Q: What does hybrid DFT (HSE06) give for the tetragonal Ta5Ru (110) surface (P4/mmm, tetragonal) (9.1 Å thick film)?
A: The near-Fermi-level density of states (DOS, window half-width ≈ 0.2 eV) is 0.768 states/eV per atom.

Q: What does AM05 give for tetragonal TaRuRhGa (I-4m2, tetragonal)?
A: The near-Fermi-level density of states (DOS, window half-width ≈ 0.2 eV) is 0.287 states/eV per atom and the ⟨vF⟩ is 6.170 10⁵ m/s.

Task: estimate the DFT (r2SCAN) result for the monoclinic RhAuGa3 (110) surface (C2/m, monoclinic) (13.1 Å thick film).
Answer: near-Fermi-level density of states (DOS, window half-width ≈ 0.2 eV) 0.319 states/eV per atom

Task: estimate the DFT (PBEsol) result for the orthorhombic Ti3Mo2Pt (010) surface (Cmmm, orthorhombic) (19.9 Å thick film).
Answer: near-Fermi-level density of states (DOS, window half-width ≈ 0.2 eV) 0.997 states/eV per atom

Task: estimate the DFT (LDA) result for tetragonal NiCuAl (I4mm, tetragonal).
Answer: near-Fermi-level density of states (DOS, window half-width ≈ 0.2 eV) 0.436 states/eV per atom and ⟨vF⟩ 6.605 10⁵ m/s

Q: What does DFT (r2SCAN) give for the monoclinic HfAu5 (100) surface (C2/m, monoclinic) (17.6 Å thick film) (remark: doubtful)?
A: The near-Fermi-level density of states (DOS, window half-width ≈ 0.2 eV) is 0.381 states/eV per atom.

Task: estimate the r2SCAN+rVV10 result for tetragonal YMn2Ga4 (I4/mmm, tetragonal).
Answer: near-Fermi-level density of states (DOS, window half-width ≈ 0.2 eV) 0.494 states/eV per atom, spin polarization near the Fermi level -19.74 % and highest spin magnetic moment among all atomic sites 3.506 μB

Q: What does MS-B86bl give for tetragonal Ba8Ca (I4/mmm, tetragonal)?
A: The near-Fermi-level density of states (DOS, window half-width ≈ 0.2 eV) is 1.531 states/eV per atom.

Task: estimate the DFT (LDA) result for hexagonal Hf2NiAsP (P63/mmc, hexagonal).
Answer: near-Fermi-level density of states (DOS, window half-width ≈ 0.2 eV) 0.217 states/eV per atom

Q: What does HISS give for a (100) film of ScHf2Zn9 (about 8 Å thick (on the ordered crystal's own axes), with Hg for the outermost Zn)?
A: The near-Fermi-level density of states (DOS, window half-width ≈ 0.2 eV) is 0.551 states/eV per atom.

Q: What does DFT (PBEsol) give for the rhombohedral Au2Sn3 (10-11) surface (R-3c, rhombohedral) (5.9 Å thick film)?
A: The near-Fermi-level density of states (DOS, window half-width ≈ 0.2 eV) is 0.491 states/eV per atom.

Task: estimate the r2SCAN+rVV10 result for the tetragonal La2NiAl4Ge2 (100) surface (I4/mmm, tetragonal) (4.2 Å thick film).
Answer: near-Fermi-level density of states (DOS, window half-width ≈ 0.2 eV) 0.558 states/eV per atom

Q: What does hybrid DFT (HSE06) give for cubic TiNb3 (Fm-3m, cubic)?
A: The near-Fermi-level density of states (DOS, window half-width ≈ 0.2 eV) is 1.468 states/eV per atom and the ⟨vF⟩ is 4.831 10⁵ m/s.

Task: estimate the hybrid DFT (HSE06) result for a (100) film of Mg2Ru2Sn (≈10-Å-thick layer, indices in the ordered crystal's lattice basis) (remark: doubtful: the cells may be in different spin or electronic states, so their differences needn't come from the stated change).
Answer: near-Fermi-level density of states (DOS, window half-width ≈ 0.2 eV) 0.514 states/eV per atom

Q: What does hybrid DFT (HSE06) give for the monoclinic TaNi4Ga (010) surface (C2/m, monoclinic) (3.9 Å thick film)?
A: The near-Fermi-level density of states (DOS, window half-width ≈ 0.2 eV) is 0.466 states/eV per atom.

Q: What does DFT (r2SCAN) give for the monoclinic Co2Pt4CuAl (010) surface (Cm, monoclinic) (4.1 Å thick film)?
A: The near-Fermi-level density of states (DOS, window half-width ≈ 0.2 eV) is 0.551 states/eV per atom, the spin polarization near the Fermi level is -34.30 % and the highest spin magnetic moment among all atomic sites is 2.232 μB.